Calculated properties

r2SCAN+rVV10 predicts that the band of the Si-O stretch of O bonded to Hf and Si (mixed with the antisymmetric Hf-O stretch of O bonded to Hf and Si; the 3rd highest in wavenumber of 3 such; one mode per cell) at the reacting site after the step O-H* + (O)2HfCl2* → (O)3HfCl* + HCl (earlier: HfCl4 binds at O-H and loses Cl as HCl, then the grafted group loses Cl as HCl to another O-H) on a-SiO₂ terminated by OH at an areal density of 4.1 nm⁻² (in-plane cell area of 1.5 nm²) (remark: one small patch, and a learned potential made the glass; the product may have lower forms) has an avg. bond length (stretching bonds) of 1.626 Å, a Cartesian force constant of the bonded pair projected onto the bond axis of 23.6 eV/Å² and a fraction of the band's vibrational character from the assigned motion of 70 %.

rev-vdW-DF2 predicts that the band of the antisymmetric Si-Cl stretch of Cl bonded to Si (one mode per cell) at the reacting site after the step SiH2Cl2(g) → SiHCl2* + H* (at two bonded surface atoms (bare Ge and bare Ge)) on Si(110) surface with all other sites capped by H (in-plane cell area of 1.3 nm²) (remark: the product may have lower forms) has an avg. bond length (stretching bonds) of 2.074 Å.